Calculated properties

| compound | space group | system | theory | formation energy [eV] |
|---|---|---|---|---|
| L12-ordered Fe3Pt | - | neutral V_Pt, 32-atom cell, Fe-rich | DFT-PBEsol | 2.77 |
| Cd3SeTe2 | Pm | neutral Cd vacancy (site 6 of 6), 24-atom cell, from the pure elements | DFT-PBEsol | 2.64 |